Simulation summary

a shorted capacitor of tetragonal (P4mm) PbTiO3 (001) between SrO-ended SrRuO3(001) electrodes (17 cation planes thick, ending in TiO2, cubic perovskite SrRuO3 strained to fit the film, abrupt single-domain model, with Sn in place of all the outermost cations at its top interface) was studied in PBEsol on r²SCAN+rVV10 geometries (remark: not checked against measurements), where its energy per unit area for upward polarization relative to downward equals 0.37 J/m^2. Within PBEsol on r²SCAN+rVV10 geometries, a shorted capacitor of polar (Pca21) Hf0.5Zr0.5O2 (001) between Ti-ended TiN(111) electrodes (8 cation planes thick, ordered alloy, rock-salt TiN strained to fit the film, abrupt single-domain model, polarization counted from cubic fluorite, with 1/2 N added for each outermost cation at its top interface) (remark: not checked against measurements) is found to have an energy per unit area for upward polarization relative to downward of 0.00 J/m^2. a SrRuO3/t-BaTiO3 (P4mm)/SrRuO3 (001) junction with RuO2-terminated electrodes at zero bias (short circuit) (17 cation planes thick, ending in BaO, cubic perovskite SrRuO3 strained to fit the film, abrupt single-domain model, with Pb in place of all the outermost cations at its top interface) was studied in r²SCAN+rVV10 (remark: not checked against measurements), where its energy per unit area for upward polarization relative to downward equals 0.04 J/m^2 and its V_TE at which both polarities are equally favorable in energy (first-order estimate) equals -0.09 V. an MFM capacitor of tetragonal (P4mm) PbTiO3 (001) with its Ir-terminated IrAl(001) top and bottom electrodes shorted (16 cation planes thick, ending in TiO2 below and PbO above, CsCl-type IrAl strained to fit the film, abrupt single-domain model) was studied in RPBE on r²SCAN+rVV10 geometries (remark: not checked against measurements; the electrode is strained by up to 8.3%), where its energy per unit area for upward polarization relative to downward equals -1.67 J/m^2.